DFT results

Compound & Case & Theory & Remark & Contact hyperfine parameter for O-17 [MHz] & Principal ¹⁷O hyperfine coupling constant of smallest magnitude [MHz] & Principal value of A(¹⁷O) with the second-largest magnitude [MHz] & Principal ¹⁷O HFCC (largest in magnitude) [MHz] \\
\hline
amorphous InGaZnO4 & O atom (neighbours Ga at 1.87 Å (which has 3 O), Zn at 1.98 Å (4 O), Zn at 2.01 Å (4 O), Zn at 2.11 Å (6 O); 2.68 Å from the defect) at an O vacancy (charge +1; the missing O was bonded to 1 In, 1 Ga and 1 Zn; nearest metals Ga at 1.7 Å, Zn at 2.1 Å, In at 2.2 Å, Zn at 2.8 Å and Zn at 3.0 Å) & LAK on r²SCAN geometries & not checked against measurements; a learned potential made the glass; this form is never the stable one in HSE06 & -35.6 & -25.8 & -25.9 & -55.2 \\